Calculated properties

formula & symmetry & system & functional & remark & result \\
\hline
ordered MgS0.5Se0.5 (110) & I-42d & d_slab = 6.1 Å & PBEsol+D3(BJ) & - & theoretical smallest direct gap 2.880 eV \\
Pd6InBi2 & P-62m & - & r2SCAN & - & lattice constant a 7.547 Å; lattice constant c 3.299 Å; density 11.95 g/cm³; mean distance to the nearest neighbour 2.734 Å; shortest distance between two atoms 2.712 Å \\
ScHfAu4 & - & thin (010)-oriented layer, t_film ≈ 9 Å, surface ∥ parent {100}_tet, Pt replacing the outermost Au & HSE06 & - & theoretical band gap 0.00 eV \\
Mg4CuIn & C2/c & Li substitutional on Mg (13-fold site), substitution level 1/16 & PBEsol & - & substitution energy -0.11 eV \\
WMoIrAg (010) & Pmm2 & d_slab = 15.7 Å & HSE06 & - & work function 4.92 eV \\
L10 AuCu & - & Si substitutional on Au, substitution level 1/16 & HSE06 & doubtful: it relaxed to a cell whose proportions differ from the given one's by over 8% & density of states within about 0.4 eV of the Fermi level 0.234 states/eV per atom \\
Rb4GaI5 (100) & I4 & d_slab = 5.6 Å & HSE06 & doubtful: it includes the strain energy of another functional's geometry & surface energy 0.10 J/m2 \\
RbLiCrO4 & P63 & - & evGW@r²SCAN & - & theoretical widest gap near the Fermi level 7.348 eV; theoretical gap between filled and empty levels 7.348 eV \\
Ag2ZnSnS3Te & P1 & Bi substitutional on Te, substitution level 1/5 & LDA & doubtful: it includes the strain energy of another functional's geometry & substitution energy 0.94 eV \\
Ti3MnRh2 & P4/mmm & - & MS-PBEl & - & density of states within about 0.4 eV of the Fermi level 0.708 states/eV per atom \\
Ni2Ga2Al & - & thin (11-20)-oriented layer, ~8 Å thick, indexed on the ordered crystal's axes, outermost Al replaced by Sn & r2SCAN & - & density of states within about 0.2 eV of the Fermi level 0.396 states/eV per atom \\
Ga3P2As (100) & C2/m & d_slab = 11.8 Å & HSE06 & doubtful: it includes the strain energy of another functional's geometry & surface energy 0.74 J/m2 \\
ZnAlPS & - & thin (11-20)-oriented layer, ~13 Å thick, indexed on the ordered crystal's axes, outermost P replaced by Sb & sX-LDA & - & ionization energy 6.01 eV \\
U3Au3Sn4 & I-43d & neutral Au antisite on the Sn site, pure-element reservoirs, 40-atom supercell & LDA & not the ground state & formation energy 0.86 eV \\
NiCu4 & I4/m & (110) surface, 4.0 Å film & HSE06 & doubtful: it includes the strain energy of another functional's geometry & surface energy 1.59 J/m2 \\
CaCuIn2 (010) & Cmcm & d_slab = 16.0 Å & vdW-DF3-opt1 & - & density of states within about 0.2 eV of the Fermi level 0.349 states/eV per atom \\
Ta2GaC MAX phase & - & Bi substitutional on Ta, substitution level 1/16 & PET-OMat-S (machine-learned potential) & - & substitution energy 5.31 eV \\
RbAgHgSe2 & C2/m & (010) surface, 6.6 Å film & PBEsol & - & surface energy 0.24 J/m2 \\
Ti3Rh2NiGaAl2 & Amm2 & neutral N interstitial, 27-atom cell, from the pure elements & SG4 & doubtful: it includes the strain energy of another functional's geometry & formation energy -0.32 eV \\
NiAuCu2Zn4 & R-3m & neutral Zn vacancy (next to 3 Au, 4 Cu, 1 Ni and 6 Zn), 32-atom cell & r2SCAN & doubtful: a label or description may not fit the structure that was computed & mean outward shift of the defect site's first shell of neighbours -0.043 Å \\
beta-Nb2C & P-31m & B substitutional on C (site 1 of 2), 4.17% B doping & HSE06 & - & density of states within about 0.4 eV of the Fermi level 0.345 states/eV per atom \\
In5AlAs3Sb3 & Pm & neutral missing As atom (site 1 of 3), pure-element reservoirs, 24-atom supercell & r2SCAN & - & formation energy 2.44 eV \\
VMo2 (001) & I4/mmm & d_slab = 18.4 Å & rev-vdW-DF2 & - & work function 4.28 eV \\
Sc2TiO5 & Cmcm & (001) surface, 5.0 Å film & HSE06 & - & theoretical band gap 4.56 eV \\
SrLaCu2As2 & P-3m1 & Sc substitutional on Sr, substitution level 1/4 & PBEsol & - & substitution energy 0.92 eV \\
NbRu5Al4 & P4/mmm & (110) surface, 6.4 Å film & r2SCAN & - & density of states within about 0.2 eV of the Fermi level 0.939 states/eV per atom \\
V5Au (100) & Cmmm & d_slab = 4.4 Å & mBEEF & - & work function 4.54 eV \\
ordered Hg0.5Zn0.5S & Pna21 & - & PBEsol & - & transverse speed of sound in a polycrystal 1.954 km/s; elastic Debye temperature 233.3 K \\
Ti3NbMo5 & Imm2 & - & r2SCAN & - & theoretical band gap 0.00 eV \\
Zr4NbC4 & I4/m & (001) surface, 9.3 Å film & r2SCAN & - & density of states within about 0.2 eV of the Fermi level 0.414 states/eV per atom \\
Cu2MoSe4 & I-42m & sheet, 2 layers & HSE06 & - & electron affinity 4.19 eV \\
Nb6SnS8 & P-3 & P substitutional on S (6-fold site), substitution level 1/16 & LDA & doubtful: it includes the strain energy of another functional's geometry & substitution energy 1.01 eV \\